First-principles data

At the DFT (PBE) level, a Cd2HgSeTe2(0 1 0) slab (Imm2) (d_slab = 9.2 Å) shows an ionisation energy of 5.24 eV.

According to PBEsol+D3(BJ), a corundum-type Ga2O3(0001) slab (d_slab = 6.8 Å) has an ionisation energy of 7.29 eV.

At the PET-OMat-S (machine-learned potential) level, a scheelite-type RbTcO4(0 0 1) slab (I4_1/a) (d_slab = 13.1 Å) shows an E_surf of 0.12 J m⁻².

At the DFT (PBE) level, a TiPtSi2(1 0 0) slab (Pmn2_1) (d_slab = 7.1 Å) shows a density of electronic states g(E) within roughly 0.2 eV on either side of the Fermi level of 0.692 states/eV per atom.

At the PBE+D3(BJ) level, a 2D sheet of VSnSe4 (C2/m) (1 ML) shows an avg. NN distance r_NN of 2.550 Å, a vertical distance between the top and bottom atoms of 3.167 Å, a lattice parameter a of 3.503 Å and a unit cell dimension b of 6.579 Å.

At the r2SCAN meta-GGA level, a neutral vacancy on the Ba sublattice (V_Ba) in BaAl2B2O7 (R32) (48-atom cell, chemical potentials of the pure elements) shows a defect formation energy of 11.21 eV.

According to HSE06@PBE, ordered Sb2Se1.5Te1.5 (Pm) has a calculated widest DOS gap near the Fermi level E_F of 0.583 eV and a calculated HOMO-LUMO energy gap ΔE_HL of 0.583 eV. Measurements on Sb2Se1.5Te1.5 (alloy) find an optical gap of 0.09 eV (optical properties).

According to r2SCAN meta-GGA, BaGa5 (P6/mmm) has a lattice parameter a of 4.579 Å, a cell parameter along the c axis of 7.410 Å, a density of 5.997 g/cc, an avg. NN distance r_NN of 2.846 Å and a mean bond length at the Ga site for 7-fold coordination of 2.840 Å.

At the DFT (PBEsol) level, In replacing Au (In_Au) in Au2Pb (Fd-3m) (substituted fraction x = 1/16) shows a calculated HOMO-LUMO energy gap ΔE_HL of 0.000 eV.

According to WC, a tetragonal rutile VO2(0 0 1) slab (d_slab = 7.0 Å) has a net magnetic moment μ of 0.20 μB/atom.

At the DFT (PBE) level, an alpha-PbF2(0 0 1) slab (Pnma) (d_slab = 11.5 Å) shows an ionisation energy of 6.52 eV.

At the DFT (PBE) level, Si7C (P3m1) shows a cell volume per atom of 17.9 A^3/atom.

According to DFT (PBE), a MgZrO3(11-20) slab (R3c) (d_slab = 5.3 Å) has an avg. NN distance r_NN of 1.985 Å, a geometric slab thickness excluding atomic radii of 4.725 Å and a smallest interatomic separation of 1.919 Å.

At the PET-OMat-S (machine-learned potential) level, Hf2TiCN2 (P-3m1) shows an elastic stiffness constant C44 of 172.2 GPa, an isotropic Poisson ratio (VRH) of 0.228, a polycrystalline longitudinal sound velocity of 6.527 km/s, a transverse acoustic velocity v_T in polycrystalline form of 3.877 km/s and a θ_D from the mean sound velocity of 569.3 K.

At the r2SCAN meta-GGA level, a BaAg2TiS4(0 1 0) slab (I222) (d_slab = 3.5 Å) shows an avg. NN distance r_NN of 2.428 Å, a geometric slab thickness excluding atomic radii of 2.485 Å and a smallest interatomic separation of 2.302 Å.

At the DFT (PBEsol) level, Zn replacing Al (Zn_Al) (site 4 of 5) in ordered W0.5Mo0.5Al5 (P312) (substituted fraction x = 1/30) shows a lattice parameter a of 4.878 Å, a cell parameter along the c axis of 8.813 Å, an average bond length at the dopant site (12 nearest neighbors) of 2.766 Å and a volume change per atom of -0.206 %.

At the DFT (PBE) level, ordered Hf0.5Ti0.5C (P4/mmm) shows a density of electronic states g(E) within roughly 0.4 eV on either side of the Fermi level of 0.150 states/eV per atom.

At the DFT (PBEsol) level, a neutral vacancy on the Sb sublattice (V_Sb) (site 6 of 6) in GaAl5Sb6 (Cm) (36 atoms per supercell) shows a mean radial displacement of the defect's first coordination shell (positive outward) of -0.253 Å and a max. displacement of host atoms of 0.606 Å.

According to DFT-LDA, a Zr2TaC3(10-10) slab (P-3m1) (d_slab = 5.6 Å) has a density of electronic states g(E) within roughly 0.2 eV on either side of the Fermi level of 0.386 states/eV per atom.

According to DFT (PBEsol), Ba replacing Sr (Ba_Sr) in Sr2NiTeO6 (I4/m) (substituted fraction x = 1/6) (remark: not the ground state; doubtful) has a substitution energy of 0.25 eV.

At the DFT (PBEsol) level, the (10-10) surface of NiAs-type VP (P63/mmc) (5.3 Å film) shows a density of electronic states g(E) within roughly 0.2 eV on either side of the Fermi level of 0.970 states/eV per atom.

At the DFT (PBEsol) level, Co2NiSi6 (P-3m1) shows a density of electronic states g(E) within roughly 0.2 eV on either side of the Fermi level of 0.218 states/eV per atom.

According to DFT (PBE), a neutral vacancy on the Hf sublattice (V_Hf) in HfN (P6_3/mmc) ((0001)-oriented, in-plane biaxial strain of -3%, supercell size 36 atoms) has a mean radial displacement of the defect's first coordination shell (positive outward) of 0.073 Å and a max. displacement of host atoms of 0.076 Å.

At the DFT (PBEsol) level, a cubic Mg2Ge(1 1 1) slab (d_slab = 18.4 Å) shows an E_surf of 0.65 J m⁻².